DFT results

A germanium dopant on an aluminum site (Ge<sub>Al</sub>) in aluminium arsenide (charge +1) was studied in r2SCAN, where its distance from Ge to As (the 4 nearest As) equals 2.46 Å and its stretching force constant between Ge and As (the 4 nearest As) equals 6.0 eV/Å².

Within r2SCAN, a germanium dopant on an indium site (Ge<sub>In</sub>) in indium(III) arsenide (charge +1) is found to have a distance from Ge to As (the 4 nearest As) of 2.49 Å.